{"compound": "Pd5GeSb", "space_group": "P4/mmm", "method": "r2SCAN meta-GGA", "volume per atom [Å³/atom]": 16}
{"compound": "monoclinic GaTe", "method": "HSE06 hybrid DFT", "computed energy gap [eV]": 1.7, "observed": "band gap 1.8 eV (layered, 0 K)"}
{"compound": "KPtIn6", "space_group": "P4/mmm", "method": "r2SCAN meta-GGA", "formation energy from the elements [eV atom⁻¹]": -0.4}
{"compound": "B20 RhGe", "space_group": "P213", "method": "r2SCAN meta-GGA", "magnetic moment per atom [μ_B/atom]": 0.0}
{"compound": "Hf5B6", "space_group": "Cmmm", "method": "r2SCAN, with independent particles", "365 nm k value of the film": 2.01, "film refractive index at 365 nm": 3.04}
{"compound": "AgCuHgGeSe4", "space_group": "I-4", "method": "Boltzmann equation in r2SCAN+rVV10", "relative coherence contribution to the lattice thermal conductivity at room temperature (BTE, r2SCAN) [%]": 19.00, "average relative linewidth ⟨Γ/ω⟩ at room temperature from the r2SCAN phonon Boltzmann equation [%]": 6.00}
{"compound": "TaNbO4", "space_group": "I41md", "method": "HSE06 hybrid DFT", "formation energy from the elements [eV atom⁻¹]": -2.6}
{"compound": "HgAs2O6", "space_group": "P-31m", "method": "r2SCAN meta-GGA", "mass per unit volume [g/cm^3]": 7.15, "E_compound − E_competing phases [meV/atom]": -60, "cohesive energy (E_coh) [eV atom⁻¹]": 3.69}
{"compound": "ErZnAsO", "space_group": "P4/nmm", "method": "r2SCAN meta-GGA", "modulus of elasticity in shear [GPa]": 40, "tensile modulus [GPa]": 104}
{"compound": "HfZrTi2P2", "space_group": "I4mm", "method": "r2SCAN meta-GGA", "magnetic moment per atom [μ_B/atom]": 0.0}
{"compound": "Ga2Se5", "space_group": "I4/m", "system": "(100) facet", "method": "r2SCAN meta-GGA", "surface energy γ [J m⁻²]": 0.2}
{"compound": "Mg2GaPN4", "space_group": "Pmn21", "method": "HSE06 hybrid DFT", "volume per atom [Å³/atom]": 11}
{"compound": "La3BeCrS7", "space_group": "P63", "system": "(11-20) surface", "method": "r2SCAN meta-GGA", "surface energy γ [J m⁻²]": 0.8}
{"compound": "Sc3P2Te", "space_group": "P63/mmc", "method": "the Boltzmann equation for a metal (r2SCAN, scaled by Ziman's formula, with PBEsol's spin-orbit correction)", "r2SCAN Ziman electron-phonon resistivity at 77 K, SOC-corrected where applicable [uOhm cm]": 1.72}
{"compound": "ZrMo2O8", "space_group": "C2/c", "method": "HSE06 hybrid DFT", "static dielectric constant ε0": 14}
{"compound": "LaNiSi2", "space_group": "Cmcm", "system": "(131) facet, no spin", "method": "r2SCAN meta-GGA", "work function Φ [eV]": 3.5}